DFT results

NiSiV (space group F-43m), +4.5% (111) biaxial strain | DFT (PBEsol) (remark: doubtful) | strain energy per atom 50.94 meV atom⁻¹
ordered W0.75Mo0.25O3 (space group Pmm2), +1.5% (100) biaxial strain | MACE-MPA-0 (machine-learned potential) | strain energy per atom 4.272 meV atom⁻¹ | ⟨σ∥⟩ (tension positive) 3.069 GPa
Li2MgO8P2Pb (space group P-3), -1.6% [11-20] uniaxial strain | DFT (PBE) | strain energy per atom 1.179 meV atom⁻¹ | stress along the uniaxial loading direction (positive for tension) -2.067 GPa
ordered AlP0.5Sb0.5 (space group P-4m2), sheared by +2.4% between the [110] and [001] axes | r²SCAN+D3(BJ) | strain energy per atom 2.232 meV atom⁻¹ | shear stress 1.233 GPa
epsilon-bismuth oxide, ε_biax = +1% in the (100) plane, all other strains zero | CHGNet 0.3.0 (machine-learned potential) (remark: doubtful: it relaxed to a cell whose proportions differ from the given one's by over 8%) | strain energy per atom 0.801 meV atom⁻¹ | ⟨σ∥⟩ (tension positive) 0.774 GPa
CaH2O2, sheet, +1.5% biaxial strain in its plane | PET-OMat-S (machine-learned potential) | strain energy per atom 1.903 meV atom⁻¹ | mean in-plane 2D stress (positive = tensile) 0.864 N/m
ordered Cd0.5Zn0.5SnO3 (space group R3), ε_biax = -2.4% in the (0001) plane, all other strains zero | PET-OMAD-S (machine-learned potential) | strain energy per atom 18.92 meV atom⁻¹ | ⟨σ∥⟩ (tension positive) -10.98 GPa
ordered PbS0.25Se0.75 (space group I4/mmm), +1.5% [001] uniaxial strain | DFT (PBEsol) | strain energy per atom 2.427 meV atom⁻¹ | stress along the uniaxial loading direction (positive for tension) 1.852 GPa
Ta9Co2S6 (space group P-62m), +0.75% biaxial strain in the (0001) plane | SevenNet-0 (machine-learned potential) | strain energy per atom 0.525 meV atom⁻¹ | ⟨σ∥⟩ (tension positive) 0.591 GPa
ordered W0.5Mo0.5Te2 (space group Pmma), +0.5% [001] uniaxial strain | rVV10 | strain energy per atom 0.223 meV atom⁻¹ | stress along the uniaxial loading direction (positive for tension) 0.531 GPa
ordered Mo0.75W0.25S2 (space group Imm2), -2% (010) biaxial strain | GFN1-xTB (tight binding) (remark: doubtful: it relaxed to a cell whose proportions differ from the given one's by over 8%) | strain energy per atom 9.046 meV atom⁻¹ | ⟨σ∥⟩ (tension positive) -4.267 GPa
3C-aluminum nitride, -2% [001] uniaxial strain | RPBE | strain energy per atom 2.332 meV atom⁻¹ | stress along the uniaxial loading direction (positive for tension) -3.365 GPa